DFT results

compound, space group, system, functional, remark, result
monoclinic hafnium(IV) oxide, No. 14, "complex formed by a titanium atom occupying a hafnium lattice site and a strontium atom occupying a hafnium lattice site, charge -2, atom: Sr with 7 O at 2.28 to 2.50 Å, part of the defect", r²SCAN ΔSCF, "such values missed their lab check, which had only other elements", ΔEB(Sr 3d) relative to Sr_Hf (q = -2) 0.33 eV; Sr 3d initial-state CLS vs. Sr_Hf (q = -2) 0.33 eV; core-hole screening contribution to the Sr 3d binding-energy shift with respect to substitutional Sr_Hf with charge -2 0.00 eV
rhombohedral lanthanum aluminium oxide, No. 167, "complex formed by a strontium atom occupying a lanthanum lattice site and a strontium atom occupying a lanthanum lattice site, charge 0, atom: Sr with 12 O at 2.58 to 2.90 Å and 2 Al at 3.23 to 3.24 Å, part of the defect", HSE06 ΔSCF on r²SCAN geometries, "such values missed their lab check, which had only other elements", ΔEB(Sr 3d) relative to Sr_La (q = -1) 0.34 eV
antiferrodistortive strontium titanium trioxide, -, "niobium atom occupying a titanium lattice site, charge +1, atom: Sr with 12 O at 2.65 to 2.88 Å, 3.4 Å from the defect", PBEsol ΔSCF on r²SCAN geometries, "such values missed their lab check, which had only other elements", Sr 3d BE shift vs. pristine crystal 0.04 eV
monoclinic zirconium(IV) oxide, -, "complex formed by a strontium atom occupying a zirconium lattice site and a niobium atom occupying a zirconium lattice site, charge -1, atom: Sr with 7 O at 2.28 to 2.45 Å, part of the defect", r²SCAN ΔSCF, "such values missed their lab check, which had only other elements", ΔEB(Sr 3d) relative to Sr_Zr (q = -2) 0.27 eV; Sr 3d initial-state CLS vs. Sr_Zr (q = -2) 0.27 eV; core-hole screening contribution to the Sr 3d binding-energy shift with respect to substitutional Sr_Zr with charge -2 0.00 eV